DFT results

At the r2SCAN+rVV10 level, IrF5 (iridium pentafluoride) (C2/c, No. 15) shows an average Bader charge of Ir of 2.49 e and an average Bader charge of F of -0.50 e.
According to r²SCAN, Pd4AuS (C2/c) has an average Bader charge of Pd of 0.11 e, an average Bader charge of Au of -0.18 e and an average Bader charge of S of -0.28 e.
According to r2SCAN+U, RaCo2(PO4)2 (R-3, No. 148) has an average Bader charge of Ra of 1.74 e, an average Bader charge of Co of 1.46 e, an average Bader charge of P of 3.85 e and an average Bader charge of O of -1.54 e.
At the r²SCAN level, VMnFe2 (P4/mmm, No. 123) shows an average Bader charge of V of 0.82 e, an average Bader charge of Mn of 0.13 e and an average Bader charge of Fe of -0.48 e.